Computed values

[harmonic transition-state theory on optB88-vdW//rev-vdW-DF2] reaction Ir(MeCp)(chd)* + O* → Ir(cyclo[C(CH2)CHCHCHCH])(chd)* + OH* on Ir(211) precovered with 7.7 O per nm², 1.82 nm² cell, chd: 1,3-cyclohexadiene (remark: the same calculation in rev-vdW-DF2 missed its lab check on clean surfaces' barriers; an adsorbate's ring lies on the surface, and has nearly left its metal; an adsorbed state may be short-lived; the barrier may be too low, as DFT didn't follow the whole path; may be too fast, as any rise to the separated fragments isn't counted): base-10 logarithm of the per-site forward rate constant in s⁻¹ at 200 °C and unit coverages = 5.4, base-10 logarithm of the per-site forward rate constant in s⁻¹ at 300 °C and unit coverages = 6.6, base-10 logarithm of the per-site forward rate constant in s⁻¹ at 400 °C and unit coverages = 7.4
[harmonic transition-state theory on RPBE//rev-vdW-DF2] elementary step N2O* → N2* + O* on the Rh(111) surface precovered by 2.5 Me-amd nm⁻², 1.57 nm² cell, Me-amd: N,N'-dimethylacetamidinate (remark: the reactant is unbound in this method, so this means little): base-10 logarithm of the forward reaction rate constant in s⁻¹ at 200 °C = 12.0, base-10 logarithm of the forward reaction rate constant in s⁻¹ at 300 °C = 12.1, base-10 logarithm of the forward reaction rate constant in s⁻¹ at 400 °C = 12.2